With r²SCAN, we obtain for ScInS2 [R-3m] a density of 4.10 g/cm^3, an energy relative to competing phases of 49 meV per atom and a cohesive energy of the solid of 4.58 eV/atom.